First-principles data

Crystal	Case	Method	Remark	Result
dimer-reconstructed clean (100) surface of silicon, p(2×2) with buckled dimers	etch step (*Si)2(*SiF)SiF → the surface without it + SiF2(g) (SiF2 leaving, with its neighbour's F; once the site has reacted with 1 F2), 1.18 nm^2 surface supercell	r2SCAN+rVV10	this method missed its lab check on barriers; for the first to leave a perfect terrace; it's only for a move to another site; its electronic state is in doubt; the saddle may be that of another motion	reaction barrier 3.98 eV; E$_{a}$,rev (from an intermediate) 2.52 eV
bare cobalt(0001)	reaction C4H9S* → C4H9* + S* at a full inhibitor layer of butanethiol (bound by BuSH → C4H9S* + ½ H2; 6.1 per nm²), simulation cell cross-section 1.47 nm²	RPBE//r2SCAN+rVV10	r2SCAN+rVV10 missed its lab check on layers' densities and losses; other bonds change too	energy barrier 1.10 eV
amorphous SiO2 with 4.1 OH per nm², carrying the product of O-H* + RuCpEt(CO)2 → O-Ru(C5H5)(CO)2* + C2H6	reaction Ru(C5H5)(CO)2* + H2 → RuH(CO)2* + CpH, simulation cell cross-section 1.45 nm²	ωB97M-V//r2SCAN+rVV10	not checked against measurements; one patch of a glass that a learned potential made; the precursor's own reaction is doubtful; the slab has a lower form	surface reaction barrier starting from the adsorbed state 1.83 eV; ΔE$_{TS}$ (vs. separated reactants) 1.73 eV; overall energy change of reaction from isolated reactants to isolated products 1.46 eV
Ge(100)-(2×1), with one F on each dimer atom	etch step (*Ge)2(*GeF)GeF + HF(g) → (*Ge)2GeF2 + *GeHF (HF breaking the Ge-Ge dimer bond), 1.28 nm² cell	r2SCAN+rVV10	this method missed its lab check on barriers	E$_{act}$ (adsorbed reactants → TS) 1.26 eV; transition state energy E$_{TS}$ referenced to the free reactants 0.75 eV; E$_{a}$ (reverse) 1.70 eV
Cu$_{2}$O(100) with 5.6×10¹⁴ cm⁻² bridging OH (copper native oxide model)	reaction WCl5 → WCl4* + Cl* (with one of the surface's O pulled off it and onto the W, so that the unit has no bond to the surface), simulation cell cross-section 1.43 nm²	rev-vdW-DF2//r2SCAN+rVV10	r2SCAN+rVV10 missed its lab check on barriers; a lower path may exist; a lower, reacted state exists; an electron probably moves on adsorption; includes a rearrangement of the surface	surface reaction barrier starting from the adsorbed state 0.24 eV
amorphous HfO2 with 6.7 OH per nm²	reaction C3H9OSi* + H2O → C3H10OSi + OH* at a full inhibitor layer of (dimethylamino)trimethylsilane (bound by SiMe3(NMe2) + H* → SiC3H9* + C2H7N; 2.5 per nm²), 1.19 nm² cell	optB88-vdW//r2SCAN+rVV10	r2SCAN+rVV10 missed its lab check on layers' densities and losses; one patch of a glass that a learned potential made	surface reaction barrier starting from the adsorbed state 1.07 eV; ΔE$_{TS}$ (vs. separated reactants) 0.12 eV; E(adsorbed products) − E(separated reactants) -0.14 eV; overall energy change of reaction from isolated reactants to isolated products 0.60 eV; energy of desorption of the volatile product 0.74 eV
H-covered Si(110) surface, apart from the reacting sites	reaction Si2H6(g) → Si2H5* + H* (dissociative adsorption; Si2H5 goes to the Ge atom and H to the Si atom) at two bonded surface atoms (bare Si and bare Ge), periodic surface cell, 1.25 nm²	HSE06-D3(BJ)//r2SCAN+rVV10 with a ωB97M-V cluster correction	r2SCAN+rVV10 missed its lab check on barriers	barrier height referenced to the adsorbed state 0.49 eV; relative energy of the transition state (zero = separated reactants) -0.05 eV; energy barrier of the reverse step 2.18 eV; overall energy barrier (largest rise from any state to a later one) 0.49 eV
clean Si(001)-2×1 having a lone carbon atom in the subsurface position just under the site	reaction PH3(g) → PH2* + H* (dissociative adsorption) at the two atoms of one dimer (bare Si and bare Si), periodic surface cell, 2.36 nm²	HSE06-D3(BJ)//r2SCAN+rVV10	r2SCAN+rVV10 missed its lab check on barriers; the adsorbed state is at another site	barrier height referenced to the adsorbed state 0.74 eV
amorphous Al$_{2}$O$_{3}$ surface with an OH density of 7.2 nm⁻²	reaction O-H* + SiPh(OMe)3 → O-SiPh(OMe)2* + MeOH (SiPh(OMe)3 = trimethoxy(phenyl)silane), simulation cell cross-section 2.22 nm²	r2SCAN+rVV10	this method missed its lab check on barriers; a higher saddle may lie on the way; a lower path may exist; an unconfirmed saddle; one patch of a glass that a learned potential made; the saddle may be that of another motion; the slab has a lower form	surface reaction barrier starting from the adsorbed state 0.31 eV; ΔE$_{TS}$ (vs. separated reactants) -1.36 eV
H-passivated Si$_{0.75}$Ge$_{0.25}$(001)-(2×1) strained to the Si lattice constant (−1.0%)	reaction H* + H* → H2(g) (recombinative desorption) at neighbouring atoms of two dimers in one row (Ge-H and Ge-H), periodic surface cell, 2.36 nm²	r2SCAN+rVV10	this method missed its lab check on barriers; one random arrangement of the alloy	energy barrier 1.69 eV; energy barrier of the reverse surface reaction, from adsorbed products 0.01 eV; overall reaction barrier, maximum energy rise from any state to a subsequent state, including product desorption 1.73 eV
bare TiN(100) surface	reaction [C2H3O2]* + WF6 → F* + [C2H3O2]WF5* at a full inhibitor layer of acetic acid (bound by AcOH → C2H3O2* + ½ H2; 5.6 per nm²), simulation cell cross-section 1.78 nm²	optB88-vdW//r2SCAN+rVV10	not checked against measurements; an unconfirmed saddle; its electronic state is in doubt; the adsorbed precursor is ionized, so this holds only at about one per cell	surface reaction barrier starting from the adsorbed state 0.80 eV
Al(111) whose terrace holds 3.6 Br atoms per nm²	etch step *AlBr + *Br → AlBr2(g) (the Al is an adatom, and takes Br from the terrace), 1.10 nm^2 surface supercell	RPBE//r2SCAN+rVV10	not checked against measurements; another form of the site takes a further ligand with no barrier; the saddle may be that of another motion	barrier height measured from the initial state of the reaction path 0.05 eV; transition-state energy relative to the adsorbed products 0.36 eV
adsorbate-free Ru(10$\bar{1}$0)	etch step CCl4(g) → CCl (on 3 Ru) + 3 Cl (each on 2 Ru) (CCl4 breaking its C-Cl bond), 0.92 nm^2 surface supercell	r2SCAN+rVV10	not checked against measurements; no saddle was found; r2SCAN+rVV10's magnetism here may be an artefact; the barrier from the intact adsorbed state is unknown	barrier height measured from the initial state of the reaction path 0.00 eV
amorphous TiO$_{2}$ with 4.1 OH sites per square nanometer on which Ru(PhEt)(Et-chd) has chemisorbed by Ru-O bond formation and H transfer from surface O-H to the Et-chd ligand	reaction Ru(PhEt)(Et-chd·H)* + H2 → Ru(Et-chd·H)(H2)* + PhEt (with the co-reactant's H-H bond parted), simulation cell cross-section 1.46 nm²	r2SCAN+rVV10	not checked against measurements; a lower path may exist; from a constrained structure, not a true saddle; one patch of a glass that a learned potential made; the precursor's own reaction is doubtful	surface reaction barrier starting from the adsorbed state 0.44 eV; ΔE$_{TS}$ (vs. separated reactants) 0.35 eV
bare InN(10$\bar{1}$0) surface	reaction Zn (adatom) + In (top layer) → Zn (top layer) + In (adatom) (an adatom's exchange into the top layer), periodic surface cell, 1.61 nm²	rev-vdW-DF2//r2SCAN+rVV10	not checked against measurements	energy barrier 0.90 eV; energy barrier of the reverse step 1.65 eV
bare RuAl(110) surface	etch step CCl4(g) → CCl3 (on 1 Ru) + Cl (on 1 Ru), where the CCl3 is held only through its Cl, with no bond from its C to the surface (CCl4 breaking its C-Cl bond), 1.00 nm^2 surface supercell	RPBE//r2SCAN+rVV10	not checked against measurements; its electronic state is in doubt; r2SCAN+rVV10's magnetism here may be an artefact	E(TS) − E(adsorbed state) 0.09 eV; apparent activation barrier relative to the separated reactants -0.10 eV; overall barrier (largest rise from any state to a later one) 0.10 eV
Ta$_{2}$O$_{5}$ (amorphous)	reaction Ta-O + H2 → Ta-H + H-O of one molecule with one Ta-O bond, at the bond site of the lowest-energy saddle point identified	PBE0-D3(BJ) on r2SCAN+rVV10 geometries	barely checked against measurements; a learned potential made the glass; probably about 0.2 eV too low, to judge by coupled cluster on molecules; the search is unsure in glasses with a metal; reducing the cations instead may be far more favourable; the attacked bond doesn't fully break	reaction barrier measured from the molecule's most stable state beside the bond 0.76 eV
In$_{0.25}$Ga$_{0.75}$N(000$\bar{1}$):H	reaction Mg(C5H5)2(g) + H* → MgC5H5* + C5H6(g) (exchange with a surface group; the molecule's C atom bonds to the surface group's H atom, and the rest of the molecule stays on the surface) at a surface N atom, 3/4 ML H, 1.11 nm² supercell	RPBE//r2SCAN+rVV10	not checked against measurements; a higher saddle may lie on the way; a lower path may exist; one random arrangement of the alloy	barrier height referenced to the adsorbed state 2.43 eV; relative energy of the transition state (zero = separated reactants) 2.65 eV; energy barrier of the reverse surface reaction, from adsorbed products 2.11 eV; overall reaction barrier, maximum energy rise from any state to a subsequent state, including product desorption 2.65 eV
amorphous Si$_{2}$N$_{2}$O substrate exposing 1.7 NH$_{2}$, 3.4 OH and 3.4 NH sites per square nanometer	reaction O-H* + RuO4 → O-RuO3(OH)*, simulation cell cross-section 1.18 nm²	optB88-vdW//r2SCAN+rVV10	r2SCAN+rVV10 missed its lab check on barriers; an electron probably moves on adsorption; its edge-sharing tetrahedra may be unusually reactive; one patch of a glass that a learned potential made; the slab has a lower form	surface reaction barrier starting from the adsorbed state 1.03 eV
bare copper(111)	reaction Mo(NtBu)2(NMe2)2 → Mo(NtBu)(NMe2)2* + NtBu* (Mo(NtBu)2(NMe2)2 = bis(tert-butylimido)bis(dimethylamido)molybdenum), simulation cell cross-section 1.48 nm²	RPBE//r2SCAN+rVV10	r2SCAN+rVV10 missed its lab check on barriers	surface reaction barrier starting from the adsorbed state 1.47 eV; ΔE$_{TS}$ (vs. separated reactants) 3.41 eV
(100) HfF$_{4}$	ligand transfer F* + B(CH3)3 → CH3* + BF(CH3)2, which hands CH3 to a top Hf atom (originally bonded to 6 F), 1.52 nm^2 surface supercell	RPBE//r2SCAN+rVV10	r2SCAN+rVV10 missed its lab check on barriers	E(TS) − E(adsorbed state) 0.76 eV; apparent activation barrier relative to the separated reactants 1.32 eV; transition-state energy relative to the adsorbed products 0.19 eV; overall activation energy with desorption included, taken as the largest climb from any state to a later one 1.32 eV
otherwise bare GaN(10$\bar{1}$0)	reaction CH3* + H* → CH4(g) (recombinative desorption) at two bonded surface atoms (Sc-CH3 and N-H), periodic surface cell, 1.32 nm²	ωB97M-V//r2SCAN+rVV10	r2SCAN+rVV10 missed its lab check on barriers	energy barrier 1.25 eV